| Crystal | Space group | Case | Theory | Remark | Result |
|---|---|---|---|---|---|
| alpha-quartz SiO2 | P3221, no. 154 | Ge-vacancy pair (Ge_Si–V_O), total magnetization (μB): 1 for q = +1, 0 for q = 0, metastable minimum for q = +1 | HISS | one charge is never the lowest (negative U); such values missed their lab check | vertical emission energy for radiative capture of an electron by the defect in charge state +1 4.71 eV; vertical absorption energy for exciting a valence band electron to the defect at charge +1 4.27 eV |
| bixbyite In2O3 | Ia-3 | Mg on In's site next to a vacancy of O, on the In site with 6 O neighbours at a mean 2.19 Å, net spin 1 μB at charge +2 and 0 μB at charge +1, in a metastable form at charge +1 | r2SCAN meta-GGA | one charge would lose its carrier to a band; depends on the cell's size; such energies were too low in their lab check | vertical emission energy for radiative capture of an electron by the defect in charge state +2 1.59 eV |
| hexagonal La2O3 | - | O-site N (N_O), M_tot = 2 μ_B at q = +3, M_tot = 1 μ_B at q = +2 | r2SCAN meta-GGA | one charge is never the lowest (negative U); such energies were too low in their lab check | vertical emission energy for radiative capture of an electron by the defect in charge state +3 2.17 eV |
| InGaZnO4 | P2/m | Mg on Zn's site next to interstitial F, with its cations ordered, net spin 2 μB at charge +1 and 1 μB at charge 0, in a metastable form at charge 0 | HISS | the same atoms are lower as another defect; the spin is unsure; such values missed their lab check | vertical emission energy for radiative capture of an electron by the defect in charge state +1 1.68 eV; vertical absorption energy for exciting a valence band electron to the defect at charge +1 2.36 eV |
| zinc-blende GaAs | F-43m | O on As's site next to a vacancy of As, net spin 1 μB at charge +1 and 0 μB at charge 0, in a metastable form at charge +1 | r2SCAN meta-GGA | one charge is never the lowest (negative U); such energies were too low in their lab check | vertical emission energy for radiative capture of an electron by the defect in charge state +1 0.49 eV; vertical absorption energy for exciting a valence band electron to the defect at charge +1 0.47 eV |
| bixbyite Y2O3 | - | O-site N (N_O), M_tot = 1 μ_B at q = 0, M_tot = 0 μ_B at q = -1 | r2SCAN meta-GGA | such energies were too low in their lab check | vertical emission energy for radiative capture of an electron by the defect in charge state 0 1.95 eV; Franck-Condon photoionization energy for electron release from charge -1 3.92 eV |
| rutile GeO2 | P42/mnm, no. 136 | O-site N (N_O), total magnetization (μB): 1 for q = +4, 0 for q = +3, metastable minimum for q = +3 | HSE06 hybrid DFT | it has rearranged away from the named sites; the same atoms are lower as another defect; one charge is never the lowest (negative U); such energies were too low in their lab check | vertical emission energy for radiative capture of an electron by the defect in charge state +4 1.40 eV; vertical absorption energy for exciting a valence band electron to the defect at charge +4 2.38 eV |
| zinc-blende GaP | - | H interstitial (H_i), total magnetization (μB): 0 for q = +1, 1 for q = 0, metastable minimum for q = +1 | HSE06 hybrid DFT | one charge is never the lowest (negative U); such energies were too low in their lab check | vertical emission energy for radiative capture of an electron by the defect in charge state +1 0.67 eV; Franck-Condon photoionization energy for electron release from charge 0 1.46 eV; vertical emission energy for recombination of a valence band hole with the defect in charge state 0 0.80 eV; vertical absorption energy for exciting a valence band electron to the defect at charge +1 1.59 eV |
| 3C-SiC | - | native Si interstitial (Si_i), M_tot = 0 μ_B at q = +4, M_tot = 1 μ_B at q = +3 | HISS | such values missed their lab check | vertical emission energy for radiative capture of an electron by the defect in charge state +4 0.70 eV; Franck-Condon photoionization energy for electron release from charge +3 0.99 eV; vertical emission energy for recombination of a valence band hole with the defect in charge state +3 1.76 eV; vertical absorption energy for exciting a valence band electron to the defect at charge +4 2.06 eV |
| wurtzite AlN | P63mc, no. 186 | B-H pair (B_Al–H_i), total magnetization (μB): 1 for q = 0, 0 for q = -1, metastable minimum for q = 0 | DD-r2SCAN | one charge is never the lowest (negative U); such values missed their lab check | vertical emission energy for radiative capture of an electron by the defect in charge state 0 3.29 eV; Franck-Condon photoionization energy for electron release from charge -1 5.06 eV; vertical emission energy for recombination of a valence band hole with the defect in charge state -1 1.58 eV; vertical absorption energy for exciting a valence band electron to the defect at charge 0 3.36 eV |
| Si-I | - | C-N pair (C_i–N_i), M_tot = 1 μ_B at q = 0, M_tot = 0 μ_B at q = -1 | HISS | such values missed their lab check | vertical emission energy for radiative capture of an electron by the defect in charge state 0 0.19 eV; Franck-Condon photoionization energy for electron release from charge -1 0.43 eV; vertical emission energy for recombination of a valence band hole with the defect in charge state -1 0.99 eV; vertical absorption energy for exciting a valence band electron to the defect at charge 0 1.24 eV |
| α-Al2O3 | - | Al-site Li (Li_Al), M_tot = 1 μ_B at q = -1, M_tot = 0 μ_B at q = -2 | HISS | such values missed their lab check | vertical emission energy for radiative capture of an electron by the defect in charge state -1 5.74 eV; Franck-Condon photoionization energy for electron release from charge -2 8.98 eV; vertical emission energy for recombination of a valence band hole with the defect in charge state -2 0.46 eV; vertical absorption energy for exciting a valence band electron to the defect at charge -1 3.71 eV |
| rutile TiO2 | - | Ti-site Mg (Mg_Ti), total magnetization (μB): 0 for q = 0, 1 for q = -1, metastable minimum for q = -1 | DD-r2SCAN | the same atoms are lower as another defect; one charge is never the lowest (negative U); depends on the cell's size; the host also self-traps holes; such values missed their lab check | vertical emission energy for recombination of a valence band hole with the defect in charge state -1 2.15 eV |
| diamond (C) | - | nitrogen-vacancy (NV) center (N_C–V_C), M_tot = 1 μ_B at q = 0, M_tot = 2 μ_B at q = -1 | DD-r2SCAN | may be a broken-symmetry spin state; such values missed their lab check | vertical emission energy for radiative capture of an electron by the defect in charge state 0 2.67 eV; Franck-Condon photoionization energy for electron release from charge -1 2.90 eV; vertical emission energy for recombination of a valence band hole with the defect in charge state -1 2.69 eV; vertical absorption energy for exciting a valence band electron to the defect at charge 0 2.92 eV |
| monoclinic HfO2 | P21/c | F on O's site next to Lu on Hf's site, on the O site with 3 Hf neighbours at a mean 2.08 Å, net spin 1 μB at charge +1 and 0 μB at charge 0 | HISS | such values missed their lab check | vertical emission energy for radiative capture of an electron by the defect in charge state +1 4.34 eV |
| tetragonal SrTiO3 | - | Ti-site Cr (Cr_Ti), M_tot = 0 μ_B at q = +2, M_tot = 1 μ_B at q = +1 | HISS | the same atoms are lower as another defect; depends on the cell's size; may include a distortion of the host itself; such values missed their lab check | vertical emission energy for radiative capture of an electron by the defect in charge state +2 2.46 eV; vertical absorption energy for exciting a valence band electron to the defect at charge +2 1.60 eV |